Formula & Symmetry & Method & Remark & Result \\
\hline
MoW₃C₄ & Cm & PET-OMat-S (machine-learned potential) & - & shear modulus (Hill average) 114.9 GPa; Young's modulus (Hill average) 286.6 GPa; highest zone-centre vibration of the computed cell 643.5 cm⁻¹; energy of mixing from WC and MoC in the Cmcm structure -5.070 meV/atom; Poisson's ratio (Hill average) 0.247; longitudinal speed of sound in a polycrystal 5.229 km/s \\
Na₂CaMgAs₂ & P-4m2 & PET-OMat-S (machine-learned potential) & - & shear modulus (Hill average) 9.87 GPa; Young's modulus (Hill average) 26.40 GPa; elastic constant C11 53.30 GPa; elastic constant C12 6.42 GPa; elastic constant C13 18.01 GPa; elastic constant C33 52.32 GPa \\
ScNbS₄ & P2/c & DFT-PBEsol & - & shear modulus (Hill average) 33.88 GPa; Young's modulus (Hill average) 85.84 GPa; Poisson's ratio (Hill average) 0.267; longitudinal speed of sound in a polycrystal 5.433 km/s; transverse speed of sound in a polycrystal 3.063 km/s; elastic Debye temperature 371.3 K \\
Ni₂Cu₂InSn & I4mm & MACE-MPA-0 (machine-learned potential) & - & shear modulus (Hill average) 31.64 GPa; Young's modulus (Hill average) 85.89 GPa; elastic constant C11 117.4 GPa; elastic constant C12 85.42 GPa; elastic constant C13 87.03 GPa; elastic constant C33 161.7 GPa \\
SrNb₂O₆ & Pbam & MACE-MPA-0 (machine-learned potential) & - & shear modulus (Hill average) 47.15 GPa; Young's modulus (Hill average) 123.2 GPa; highest zone-centre vibration of the computed cell 851.6 cm⁻¹; Poisson's ratio (Hill average) 0.306; longitudinal speed of sound in a polycrystal 5.875 km/s; transverse speed of sound in a polycrystal 3.106 km/s \\
CdRuNiPb & F-43m & SevenNet-0 (machine-learned potential) & - & shear modulus (Hill average) 22.87 GPa; Young's modulus (Hill average) 64.72 GPa; elastic constant C11 140.7 GPa; elastic constant C12 119.8 GPa; elastic constant C44 38.47 GPa; Poisson's ratio (Hill average) 0.415 \\
BaSnSeO6 & P312 & SevenNet-0+D3(BJ) (machine-learned potential) & - & shear modulus (Hill average) 37.51 GPa; Young's modulus (Hill average) 98.88 GPa; elastic constant C11 183.2 GPa; elastic constant C12 94.69 GPa; elastic constant C13 51.46 GPa; elastic constant C33 105.5 GPa \\
Hg₃Zn₄Te₇ & I-4m2 & PET-OMAD-S (machine-learned potential) & - & shear modulus (Hill average) 16.69 GPa; Young's modulus (Hill average) 44.59 GPa; elastic constant C11 71.28 GPa; elastic constant C12 24.45 GPa; elastic constant C13 39.44 GPa; elastic constant C33 58.30 GPa \\
Cs₂AlCl₅ & I4mm & DFT-PBEsol & - & shear modulus (Hill average) 5.29 GPa; Young's modulus (Hill average) 13.70 GPa; elastic constant C11 16.39 GPa; elastic constant C12 6.93 GPa; elastic constant C13 9.00 GPa \\
BaPd2Ge & R-3m & SevenNet-l3i5 (machine-learned potential) & - & shear modulus (Hill average) 18.88 GPa; Young's modulus (Hill average) 51.88 GPa; elastic constant C11 114.0 GPa; elastic constant C12 66.66 GPa; elastic constant C13 45.18 GPa; elastic constant C33 88.67 GPa \\
CoMo₃ & Immm & SevenNet-l3i5 (machine-learned potential) & - & shear modulus (Hill average) 42.75 GPa; Young's modulus (Hill average) 121.1 GPa; Poisson's ratio (Hill average) 0.416; longitudinal speed of sound in a polycrystal 5.508 km/s; transverse speed of sound in a polycrystal 2.087 km/s; elastic Debye temperature 288.0 K \\
FeCo₂Ir₆ & P-31m & SevenNet-l3i5 (machine-learned potential) & not the ground state & shear modulus (Hill average) 128.4 GPa; Young's modulus (Hill average) 323.4 GPa; highest zone-centre vibration of the computed cell 363.2 cm⁻¹; energy of mixing from FeIr2 and CoIr2 in the P-3m1 structure -13.46 meV/atom; Poisson's ratio (Hill average) 0.260; longitudinal speed of sound in a polycrystal 4.670 km/s \\
Na3WO3F3 & R3 & DFT-r2SCAN & - & shear modulus (Hill average) 27.62 GPa; Young's modulus (Hill average) 70.48 GPa; elastic constant C11 96.43 GPa; elastic constant C12 39.58 GPa; elastic constant C13 33.08 GPa \\
Zr₆FeIn₂ & P-62m & SevenNet-l3i5 (machine-learned potential) & - & shear modulus (Hill average) 26.69 GPa; Young's modulus (Hill average) 73.81 GPa; elastic constant C11 141.8 GPa; elastic constant C12 90.75 GPa; elastic constant C13 86.95 GPa; elastic constant C33 130.4 GPa \\
AgAl2S3I & Cm & DFT-PBEsol & - & shear modulus (Hill average) 18.39 GPa; Young's modulus (Hill average) 47.99 GPa; Poisson's ratio (Hill average) 0.305; longitudinal speed of sound in a polycrystal 4.129 km/s; transverse speed of sound in a polycrystal 2.187 km/s \\
PdNiCuSn & I-4m2 & SevenNet-0 (machine-learned potential) & - & shear modulus (Hill average) 23.11 GPa; Young's modulus (Hill average) 65.92 GPa; elastic constant C11 176.9 GPa; elastic constant C12 142.6 GPa; elastic constant C13 135.6 GPa; elastic constant C33 164.6 GPa \\
PtNiAl₂ & Fm-3m & PET-OMAD-S (machine-learned potential) & - & shear modulus (Hill average) 39.69 GPa; Young's modulus (Hill average) 110.6 GPa; elastic constant C11 183.7 GPa; elastic constant C12 166.5 GPa; elastic constant C44 95.05 GPa; Poisson's ratio (Hill average) 0.393 \\
Zr₃NiCu₂Al₃ & P-62m & EAM (force field) & - & shear modulus (Hill average) 31.28 GPa; Young's modulus (Hill average) 86.30 GPa; elastic constant C11 149.3 GPa; elastic constant C12 100.7 GPa; elastic constant C13 107.4 GPa; elastic constant C33 145.6 GPa \\
TiZrGe & P4/nmm & DFT-PBEsol & - & shear modulus (Hill average) 41.41 GPa; Young's modulus (Hill average) 111.4 GPa; elastic constant C11 139.6 GPa; elastic constant C12 123.6 GPa; elastic constant C13 72.06 GPa; elastic constant C33 278.6 GPa \\
Sr₂Se₃ & I4₁md & DFT-PBEsol & - & shear modulus (Hill average) 17.52 GPa; Young's modulus (Hill average) 45.78 GPa; elastic constant C11 75.09 GPa; elastic constant C12 6.40 GPa; elastic constant C13 29.50 GPa \\
ZrGe₂O₆ & Cm & rigid-ion Morse (force field) & doubtful & shear modulus (Hill average) 118.1 GPa; Young's modulus (Hill average) 301.0 GPa; Poisson's ratio (Hill average) 0.274; longitudinal speed of sound in a polycrystal 8.229 km/s; transverse speed of sound in a polycrystal 4.592 km/s; elastic Debye temperature 685.5 K \\
MoTa₂VC₂ & Pm & PET-OMAD-S (machine-learned potential) & - & shear modulus (Hill average) 124.7 GPa; Young's modulus (Hill average) 318.9 GPa; Poisson's ratio (Hill average) 0.279; longitudinal speed of sound in a polycrystal 5.872 km/s; transverse speed of sound in a polycrystal 3.251 km/s; elastic Debye temperature 464.6 K \\
NiCu₈ & I4/mmm & GFN1-xTB (tight binding) & - & shear modulus (Hill average) 18.86 GPa; Young's modulus (Hill average) 52.14 GPa; elastic constant C11 107.0 GPa; elastic constant C12 51.44 GPa; elastic constant C13 64.61 GPa; elastic constant C33 90.38 GPa \\
VMoN₂ & Amm2 & PET-OMat-S (machine-learned potential) & - & shear modulus (Hill average) 201.9 GPa; Young's modulus (Hill average) 508.3 GPa; Poisson's ratio (Hill average) 0.259; longitudinal speed of sound in a polycrystal 8.963 km/s; transverse speed of sound in a polycrystal 5.115 km/s; elastic Debye temperature 801.7 K \\
SrCaMgTeO₆ & Cm & SevenNet-0+D3(BJ) (machine-learned potential) & - & shear modulus (Hill average) 55.24 GPa; Young's modulus (Hill average) 145.3 GPa; highest zone-centre vibration of the computed cell 755.1 cm⁻¹; Poisson's ratio (Hill average) 0.315; longitudinal speed of sound in a polycrystal 6.328 km/s; transverse speed of sound in a polycrystal 3.290 km/s \\
Ge₅S₄Te & R-3m & DFT-PBEsol & - & shear modulus (Hill average) 49.46 GPa; Young's modulus (Hill average) 119.4 GPa; elastic constant C11 130.3 GPa; elastic constant C12 30.22 GPa; elastic constant C13 45.63 GPa; elastic constant C33 108.0 GPa \\
Cd₅ZnTe₄Se₂ & Cm & Stillinger-Weber (force field) & - & shear modulus (Hill average) 23.31 GPa; Young's modulus (Hill average) 60.24 GPa; highest zone-centre vibration of the computed cell 287.4 cm⁻¹; Poisson's ratio (Hill average) 0.292; longitudinal speed of sound in a polycrystal 3.693 km/s; transverse speed of sound in a polycrystal 2.001 km/s \\
MgCuGaSe3 & Cm & DFT-PBEsol & - & shear modulus (Hill average) 21.61 GPa; Young's modulus (Hill average) 57.97 GPa; Poisson's ratio (Hill average) 0.341; longitudinal speed of sound in a polycrystal 4.353 km/s; transverse speed of sound in a polycrystal 2.136 km/s \\
YCoIrGe₂ & I-4m2 & PET-OMat-S (machine-learned potential) & - & shear modulus (Hill average) 68.02 GPa; Young's modulus (Hill average) 174.6 GPa; elastic constant C11 212.5 GPa; elastic constant C12 92.99 GPa; elastic constant C13 93.12 GPa; elastic constant C33 228.0 GPa \\
Mg₂AgInSe₄ & Cm & PET-MAD-S 1.6 (machine-learned potential) & - & shear modulus (Hill average) 14.78 GPa; Young's modulus (Hill average) 39.89 GPa; Poisson's ratio (Hill average) 0.350; longitudinal speed of sound in a polycrystal 3.771 km/s; transverse speed of sound in a polycrystal 1.812 km/s; elastic Debye temperature 202.0 K \\
Ag₃VTe₄ & P-43m & DFT-PBEsol & - & shear modulus (Hill average) 8.48 GPa; Young's modulus (Hill average) 22.48 GPa; elastic constant C11 38.22 GPa; elastic constant C12 13.14 GPa; elastic constant C44 6.49 GPa; highest zone-centre vibration of the computed cell 256.3 cm⁻¹ \\
Zr₄Ta₄Ag₃Au & I4mm & EAM (force field) & doubtful: it relaxed to a cell whose proportions differ from the given one's by over 8% & shear modulus (Hill average) 41.61 GPa; Young's modulus (Hill average) 113.0 GPa; highest zone-centre vibration of the computed cell 180.8 cm⁻¹; energy of mixing from ZrTaAg and ZrTaAu in the P4/nmm structure -4.476 meV/atom; Poisson's ratio (Hill average) 0.358; longitudinal speed of sound in a polycrystal 4.072 km/s \\